Simulation summary

GGA-PBEsol gives the (110) surface of Mg2NiAg (P4/mmm) (19.5 Å film) an average DOS within approximately ±0.2 eV of the Fermi level of 0.445 states/eV per atom.